Computed values

According to DFT (r2SCAN), a neutral hafnium vacancy (V_Hf) in TaHf2Mg3N6 in No. 12 (simulation box of 36 atoms) has an average outward breathing displacement of the defect's nearest neighbours of 0.140 Å and a largest displacement magnitude among host-lattice atoms of 0.192 Å.
According to DFT (r2SCAN), a neutral Sb-on-Ta antisite in Ti2TaSb in P42/mmc (32-atom cell) has an average outward breathing displacement of the defect's nearest neighbours of 0.055 Å and a largest displacement magnitude among host-lattice atoms of 0.155 Å.
At the DFT (PBEsol) level, a neutral hydrogen vacancy (V_H) (4-fold site) in CoScH3 in No. 63 (simulation box of 40 atoms) shows an average outward breathing displacement of the defect's nearest neighbours of 0.011 Å and a largest displacement magnitude among host-lattice atoms of 0.090 Å.
According to DFT (r2SCAN), a neutral scandium antisite on the indium site (Sc_In) in In2Sc4O in No. 139 (simulation box of 35 atoms) has an average outward breathing displacement of the defect's nearest neighbours of 0.061 Å and a largest displacement magnitude among host-lattice atoms of 0.347 Å.